DFT results

| formula | symmetry | theory | result |
|---|---|---|---|
| Ba2EuCu3O6 | P4/mmm | DFT (r2SCAN) | theoretical band gap 0.00 eV |
| Th2I5BrCl2 | P1 | r2SCAN+rVV10 | volume 35.2 Å³/atom |
| BeCN2 | I-42d | DFT-PBE | density 2.10 g/cm³; energy above competing phases 19 meV/atom; cohesive energy 5.96 eV/atom |
| La2Co2O3Se2 | I4/mmm | DFT (r2SCAN) | largest altermagnetic splitting 0.61 eV; mean altermagnetic splitting 0.069 eV; lead of the best altermagnetic order over the best other 0.0 meV per magnetic atom |
| Na2TlAs | Fm-3m | DFT (r2SCAN) | formation energy -0.35 eV/atom |
| LuAlF6 | Cmmm | DFT (r2SCAN) | theoretical band gap 7.63 eV |
| RbNaTi2O5 | Cm | r2SCAN+rVV10 | shear modulus 27 GPa; Young's modulus 71 GPa |
| Cs2Mn4F13 | P1 | DFT-PBE | volume 17.4 Å³/atom |